Simulation summary

r²SCAN run on Ta4NiGa (I422) finished: plasma frequency = 3.19 eV, rms Fermi velocity = 2.60 ×10⁵ m/s, resistivity times mean free path = 13.5 ×10⁻¹⁶ Ω m², lowest plasma frequency = 3.17 eV, highest plasma frequency = 3.22 eV, resistivity times mean free path along best axis = 13.1 ×10⁻¹⁶ Ω m²
r²SCAN run on Ni1 Rh1 Ru1 V1 (Pmmm) finished: plasma frequency = 5.14 eV, rms Fermi velocity = 4.50 ×10⁵ m/s, resistivity times mean free path = 9.07 ×10⁻¹⁶ Ω m², lowest plasma frequency = 4.41 eV, highest plasma frequency = 5.90 eV, resistivity times mean free path along best axis = 7.04 ×10⁻¹⁶ Ω m²
r²SCAN run on Cr1 W8 (I4/mmm) finished: plasma frequency = 6.35 eV, rms Fermi velocity = 7.80 ×10⁵ m/s, resistivity times mean free path = 10.0 ×10⁻¹⁶ Ω m², lowest plasma frequency = 6.27 eV, highest plasma frequency = 6.51 eV, resistivity times mean free path along best axis = 9.43 ×10⁻¹⁶ Ω m²
r²SCAN run on Ag1 Mg2 Pd6 (P42/mnm) finished: plasma frequency = 3.77 eV, rms Fermi velocity = 4.63 ×10⁵ m/s, resistivity times mean free path = 20.0 ×10⁻¹⁶ Ω m², lowest plasma frequency = 2.75 eV, highest plasma frequency = 4.19 eV, resistivity times mean free path along best axis = 16.8 ×10⁻¹⁶ Ω m²
r²SCAN run on RhPtZnIn (F-43m) finished: plasma frequency = 5.76 eV, rms Fermi velocity = 5.82 ×10⁵ m/s, resistivity times mean free path = 11.2 ×10⁻¹⁶ Ω m², spin polarisation of current = 14 %
r²SCAN run on Th2NiB10 (Pbam) finished: plasma frequency = 4.08 eV, rms Fermi velocity = 5.04 ×10⁵ m/s, resistivity times mean free path = 15.9 ×10⁻¹⁶ Ω m², lowest plasma frequency = 3.50 eV, highest plasma frequency = 4.35 eV, resistivity times mean free path along best axis = 14.5 ×10⁻¹⁶ Ω m²
r²SCAN run on YRu4Si2 (P42/mnm) finished: plasma frequency = 2.91 eV, rms Fermi velocity = 2.49 ×10⁵ m/s, resistivity times mean free path = 16.3 ×10⁻¹⁶ Ω m², lowest plasma frequency = 2.87 eV, highest plasma frequency = 2.93 eV, resistivity times mean free path along best axis = 15.5 ×10⁻¹⁶ Ω m²
r²SCAN run on N2 S1 Ti4 Zn1 (P-6m2) finished: plasma frequency = 2.81 eV, rms Fermi velocity = 2.75 ×10⁵ m/s, resistivity times mean free path = 18.6 ×10⁻¹⁶ Ω m², lowest plasma frequency = 2.31 eV, highest plasma frequency = 3.02 eV, resistivity times mean free path along best axis = 15.6 ×10⁻¹⁶ Ω m²